Computed values

DFT-LDA run on Cd5Hg2S7 in R3m (remark: doubtful: it includes the strain energy of another functional's geometry) finished: E_f = -0.56 eV/atom
GGA-PBEsol run on Zr2Nb3CrN6 in P3m1 finished: E_f = -1.30 eV/atom